compound & space group & theory & lattice constant a [Å] & lattice constant b [Å] & lattice constant c [Å] & density [g/cm³] & mean distance to the nearest neighbour [Å] & shortest distance between two atoms other than H [Å] \\
\hline
SiGe & Pmma & PBE & 3.965 & 3.974 & 5.605 & 3.788 & 2.410 & 2.389 \\